Pd_i in amorphous Ru50Ta50, inserted into the largest voids, then relaxed, average over sites by r²SCAN (remark: not checked against measurements; a learned potential made the glass) -> incorporation energy with respect to bulk Pd 0.21 eV